Calculated properties

## La$_2$Zn$_3$Sn$_3$ in Pmmm
DFT-r2SCAN results
spectral extent of optical hyperbolicity: 0.00 eV
⟨ε$_2$^inter⟩ (800–2500 nm): 43